BaPbSn2O6 (Imm2) was studied in an optimally tuned hybrid (PBE-based), where its tuned fraction of short-range exact exchange equals 23.2 % and its WF spread Ω for the orbital used to tune the hybrid equals 1.25 Å². Within an optimally tuned hybrid (PBE-based), BiHg₂F₅ (Pmc2₁) is found to have a tuned fraction of short-range exact exchange of 49.0 % and a WF spread Ω for the orbital used to tune the hybrid of 2.22 Å². In3ICl2 (C2/m) was studied in an optimally tuned hybrid (PBE-based), where its tuned fraction of short-range exact exchange equals 34.7 % and its WF spread Ω for the orbital used to tune the hybrid equals 3.01 Å². Rb₂MoSe₄ (Pnma) was studied in an optimally tuned hybrid (PBE-based), where its tuned fraction of short-range exact exchange equals 26.8 % and its WF spread Ω for the orbital used to tune the hybrid equals 2.67 Å². Within an optimally tuned hybrid (PBE-based), Li2PbSnS4 (I-42m) is found to have a tuned fraction of short-range exact exchange of 26.7 % and a WF spread Ω for the orbital used to tune the hybrid of 3.71 Å². BiPdNbO5 (Pm) was studied in an optimally tuned hybrid (PBE-based), where its tuned fraction of short-range exact exchange equals 21.7 % and its WF spread Ω for the orbital used to tune the hybrid equals 1.22 Å². Within an optimally tuned hybrid (PBE-based), K₂MoSe₄ (P2₁/m) is found to have a tuned fraction of short-range exact exchange of 22.6 % and a WF spread Ω for the orbital used to tune the hybrid of 2.72 Å². K₃Ba₃AsP₂ (P-62m) was studied in an optimally tuned hybrid (PBE-based), where its tuned fraction of short-range exact exchange equals 21.9 % and its WF spread Ω for the orbital used to tune the hybrid equals 3.76 Å². Within an optimally tuned hybrid (PBE-based), K3Sn3Sb2As (Cmc21) is found to have a tuned fraction of short-range exact exchange of 29.3 % and a WF spread Ω for the orbital used to tune the hybrid of 6.10 Å². Within an optimally tuned hybrid (PBE-based), NaSnN (P6₃mc) is found to have a tuned fraction of short-range exact exchange of 13.3 % and a WF spread Ω for the orbital used to tune the hybrid of 3.34 Å². Within an optimally tuned hybrid (PBE-based), HgAs₂O₆ (P6₃/mcm) is found to have a tuned fraction of short-range exact exchange of 25.4 % and a WF spread Ω for the orbital used to tune the hybrid of 0.91 Å². AlAsCl₆ (P-3) was studied in an optimally tuned hybrid (PBE-based), where its tuned fraction of short-range exact exchange equals 39.7 % and its WF spread Ω for the orbital used to tune the hybrid equals 1.30 Å². Within an optimally tuned hybrid (PBE-based), Hg₂GeSe₄ (I-4) is found to have a tuned fraction of short-range exact exchange of 25.7 % and a WF spread Ω for the orbital used to tune the hybrid of 2.78 Å². Within an optimally tuned hybrid (PBE-based), BaPb2Cl6 (P-62m) is found to have a tuned fraction of short-range exact exchange of 39.5 % and a WF spread Ω for the orbital used to tune the hybrid of 1.67 Å². Within an optimally tuned hybrid (PBE-based), HfS₃ (P2₁/m) is found to have a tuned fraction of short-range exact exchange of 25.9 % and a WF spread Ω for the orbital used to tune the hybrid of 2.32 Å². Within an optimally tuned hybrid (PBE-based), LiSbO3 (R3c) is found to have a tuned fraction of short-range exact exchange of 26.6 % and a WF spread Ω for the orbital used to tune the hybrid of 0.85 Å².